{"formula": "Cs2AuCdI", "sg": "P4/nmm", "case": "at 6 GPa", "xc": "rMS-RPBEl", "calculated electronic band gap [eV]": 0.00}
{"formula": "CdCu2SiSeTe3", "sg": "Cm, no. 8", "case": "-3% strain applied along the [100] axis", "xc": "HSE", "calculated electronic band gap [eV]": 1.29}
{"formula": "Ge2N2O", "sg": "Cmc21, no. 36", "xc": "BEEF-vdW", "calculated electronic band gap [eV]": 2.59}
{"formula": "CdCu2SiS4", "sg": "Pmn21, no. 31", "case": "-1.5% strain applied along the [010] axis", "xc": "M05-2X", "calculated electronic band gap [eV]": 5.03, "observed": "unstrained CdCu2SiS4 (wurtz-stannite, Pmn21): band gap = 2.45 eV (300 K, indirect)"}